amorphous HfO2 with 6.7 OH per nm², reaction O-H* + HfCl4 → O-HfCl3* + HCl at a full inhibitor layer of pivalic acid (bound by tBuCOOH + OH* → C5H9O2* + H2O; 3.3 per nm²), 1.19 nm² cell, gas at 10 Pa | transition-state theory on ωB97M-V//r2SCAN+rVV10 (remark: not checked against measurements; one patch of a glass that a learned potential made; the inhibitors move aside, over an unknown barrier; with estimated vibrations) | Arrhenius activation energy for product desorption into the gas phase at 250 °C: 0.70 eV | log10[k_des(product) (s⁻¹)] at 250 °C: 7.5
amorphous Si3N4 with 4.3 NH2 and 4.3 NH per nm², reaction N-H* + Cu(dmap)2 → N-Cu(dmap)* + Hdmap (Cu(dmap)2 = bis(1-dimethylamino-2-propoxo)copper), 2.33 nm² cell, gas at 10 Pa | transition-state theory on HSE06-D3(BJ)//r2SCAN+rVV10 (remark: not checked against measurements; its edge-sharing tetrahedra may be unusually reactive; one patch of a glass that a learned potential made; the slab has a lower form) | Arrhenius activation energy for product desorption into the gas phase at 250 °C: 0.84 eV | log10[k_des(product) (s⁻¹)] at 250 °C: 11.8
bare Pt(111) slab, reaction C2H3O2* → CH3* + CO2 at a full inhibitor layer of acetic acid (bound by AcOH → C2H3O2* + ½ H2; 7.2 per nm²), 1.67 nm² surface unit cell | transition-state theory on rev-vdW-DF2//r2SCAN+rVV10 (remark: r2SCAN+rVV10 missed its lab check on layers' densities and losses) | Arrhenius activation energy for product desorption into the gas phase at 250 °C: 0.11 eV | log10[k_des(product) (s⁻¹)] at 250 °C: 13.0
bare TiN(100), reaction [C2H5S]* + Ru(tmm)(CO)3 → [C2H5S]Ru(tmm)(CO)2* + CO (Ru(tmm)(CO)3 = tricarbonyl(trimethylenemethane)ruthenium) at a full inhibitor layer of diethyl sulfide (bound by Et2S → C2H5S* + C2H5*; 2.2 per nm²), 1.78 nm² cell, gas at 10 Pa | transition-state theory on r2SCAN+rVV10 (remark: not checked against measurements; other bonds change too; the separated products may be too high; with estimated vibrations) | Arrhenius activation energy for product desorption into the gas phase at 250 °C: 0.39 eV | log10 of the frequency factor for desorption of the gaseous product in s⁻¹ at 250 °C: 15.8 | log10[k_des(product) (s⁻¹)] at 250 °C: 12.0
bare W(110) slab, reaction C3H7O* + H2O → iPrOH + OH* at a full inhibitor layer of isopropanol (bound by iPrOH → C3H7O* + ½ H2; 4.0 per nm²), 1.48 nm² periodic slab, gas held at 10 Pa | transition-state theory on r2SCAN+rVV10 (remark: this method missed its lab check on layers' densities and losses) | Arrhenius activation energy for product desorption into the gas phase at 250 °C: 1.03 eV | log10 of the frequency factor for desorption of the gaseous product in s⁻¹ at 250 °C: 18.4 | log10[k_des(product) (s⁻¹)] at 250 °C: 8.5
methylated amorphous SiO2 (a model of SiOCH), with 2.8 Si-CH3 and 1.4 OH per nm², reaction O-H* + Si(NCO)4 → O-Si(NCO)3* + HNCO, 1.45 nm² cell, gas at 10 Pa | transition-state theory on HSE06-D3(BJ)//r2SCAN+rVV10 (remark: not checked against measurements; one patch of a glass that a learned potential made; the slab may have a lower form) | Arrhenius activation energy for product desorption into the gas phase at 250 °C: 0.37 eV | log10[k_des(product) (s⁻¹)] at 250 °C: 11.8
hydroxylated (-111) surface of monoclinic ZrO2, with 4.5 bridging OH groups per nm², reaction C2H5O* + H2O → EtOH + OH* at a full inhibitor layer of ethanol (bound by EtOH + OH* → C2H5O* + H2O; 4.5 per nm²), 1.33 nm² periodic slab, gas held at 10 Pa | transition-state theory on ωB97M-V//r2SCAN+rVV10 (remark: r2SCAN+rVV10 missed its lab check on layers' densities and losses; other bonds change too) | Arrhenius activation energy for product desorption into the gas phase at 250 °C: 0.58 eV | log10[k_des(product) (s⁻¹)] at 250 °C: 12.3
disordered RuO2 layer on Ru(0001), with 3.8 OH per nm² (a model of ruthenium's native oxide), reaction O-H* + HfCpCl3 → O-HfCl3* + CpH (HfCpCl3 = trichloro(cyclopentadienyl)hafnium), 1.57 nm² periodic slab, gas held at 10 Pa | transition-state theory on optB88-vdW//r2SCAN+rVV10 (remark: not checked against measurements; its electronic state is in doubt; one patch of a glass that a learned potential made) | Arrhenius activation energy for product desorption into the gas phase at 250 °C: 0.77 eV | log10[k_des(product) (s⁻¹)] at 250 °C: 9.4
bare Cu(111), reaction [C2H2N3]* + Ru(tmm)(CO)3 → [C2H2N3]Ru(tmm)(CO)2* + CO (Ru(tmm)(CO)3 = tricarbonyl(trimethylenemethane)ruthenium) at a full inhibitor layer of 1,2,4-triazole (bound by triazole → C2H2N3* + ½ H2; 5.4 per nm²), 1.48 nm² cell, gas at 10 Pa | transition-state theory on rev-vdW-DF2//r2SCAN+rVV10 (remark: not checked against measurements; with estimated vibrations) | Arrhenius activation energy for product desorption into the gas phase at 250 °C: 0.26 eV | log10[k_des(product) (s⁻¹)] at 250 °C: 12.0
wurtzite CoO(0001) with 5.7 bridging OH per nm² (a model of native cobalt oxide), reaction [C4H9O3P]H* + MoCl5 → [C4H9O3P]MoCl4* + HCl at a full inhibitor layer of butylphosphonic acid (bound by BuPO3H2 → PC4H10O3* + H*; 2.8 per nm²), 1.40 nm² periodic slab, gas held at 10 Pa | transition-state theory on optB88-vdW//r2SCAN+rVV10 (remark: not checked against measurements; a chelated product may be lower; the separated products may be too high; this method nearly closes the oxide's gap; with estimated vibrations) | Arrhenius activation energy for product desorption into the gas phase at 400 °C: 0.46 eV | log10[k_des(product) (s⁻¹)] at 400 °C: 11.7
amorphous MoO3 with 4.1 OH per nm² (a model of molybdenum's native oxide), carrying the product of Ru(dmbd)(CO)3 → Ru(dmbd)(CO)2* + CO, reaction Ru(dmbd)(CO)2* + H2 → Ru(dmbd)(CO)2(H2) (which leaves the surface), 1.46 nm² cell, gas at 10 Pa | transition-state theory on optB88-vdW//r2SCAN+rVV10 (remark: not checked against measurements; a structure isn't fully relaxed; its electronic state is in doubt; one patch of a glass that a learned potential made; the precursor's own reaction is doubtful) | Arrhenius activation energy for product desorption into the gas phase at 250 °C: 1.06 eV | log10[k_des(product) (s⁻¹)] at 250 °C: 6.3
amorphous Ta2O5 with 4.7 OH/nm², reaction C2H5O* + H2 → EtOH + H* at a full inhibitor layer of ethanol (bound by EtOH + OH* → C2H5O* + H2O; 4.7 per nm²), 1.27 nm² periodic slab, gas held at 10 Pa | transition-state theory on r2SCAN+rVV10 (remark: this method missed its lab check on layers' densities and losses; one patch of a glass that a learned potential made; the slab has a lower form; with estimated vibrations) | Arrhenius activation energy for product desorption into the gas phase at 250 °C: 0.74 eV | log10 of the frequency factor for desorption of the gaseous product in s⁻¹ at 250 °C: 17.8 | log10[k_des(product) (s⁻¹)] at 250 °C: 10.7
Si(100)-(2×1), with one H on each dimer atom, carrying the product of Si-H* + MoCp2H2 → Si-MoH2(C5H5)* + CpH, reaction MoH2(C5H5)* + H2 → MoH3* + CpH, 1.18 nm² cell, gas at 10 Pa | transition-state theory on rev-vdW-DF2//r2SCAN+rVV10 (remark: not checked against measurements; the precursor's own reaction is doubtful) | Arrhenius activation energy for product desorption into the gas phase at 250 °C: 2.64 eV | log10[k_des(product) (s⁻¹)] at 250 °C: -7.3
amorphous TiO2 with 4.1 OH/nm², reaction Mo(C6H6)2 → Mo(C6H6)* + C6H6, 1.46 nm² periodic slab, gas held at 10 Pa | transition-state theory on r2SCAN+rVV10 (remark: not checked against measurements; one patch of a glass that a learned potential made) | Arrhenius activation energy for product desorption into the gas phase at 250 °C: 0.53 eV | log10 of the frequency factor for desorption of the gaseous product in s⁻¹ at 250 °C: 16.2 | log10[k_des(product) (s⁻¹)] at 250 °C: 11.1
amorphous Al2O3 with 7.2 OH/nm², reaction O-H* + GaCl3 → O-GaCl2* + HCl, 1.11 nm² periodic slab, gas held at 10 Pa | transition-state theory on ωB97M-V//r2SCAN+rVV10 (remark: not checked against measurements; one patch of a glass that a learned potential made; other bonds change too; the slab has a lower form) | Arrhenius activation energy for product desorption into the gas phase at 250 °C: 0.26 eV | log10[k_des(product) (s⁻¹)] at 250 °C: 12.4
hydroxylated rutile SnO2(110), with 4.7 terminal OH and 4.7 bridging OH per nm², reaction O-H* + MoOCl4 → O-MoOCl3* + HCl, 1.29 nm² cell, gas at 10 Pa | transition-state theory on optB88-vdW//r2SCAN+rVV10 (remark: not checked against measurements; a lower, reacted state exists; other bonds change too; sensitive to the slab's thickness) | Arrhenius activation energy for product desorption into the gas phase at 250 °C: 0.43 eV | log10[k_des(product) (s⁻¹)] at 250 °C: 10.5
a-WO3 with 4.1 OH/nm² (W native oxide model), reaction O-H* + MoCl5 → O-MoCl4* + HCl at a full inhibitor layer of acetic acid (bound by AcOH + OH* → C2H3O2* + H2O; 3.4 per nm²), 1.46 nm² periodic slab, gas held at 10 Pa | transition-state theory on rev-vdW-DF2//r2SCAN+rVV10 (remark: not checked against measurements; a product has no bond to the surface, and might desorb; a surface atom is drawn up, over an unknown barrier; may be too low, as electrons probably enter the slab's coarsely sampled conduction band; one patch of a glass that a learned potential made; with estimated vibrations) | Arrhenius activation energy for product desorption into the gas phase at 400 °C: 0.25 eV | log10[k_des(product) (s⁻¹)] at 400 °C: 12.8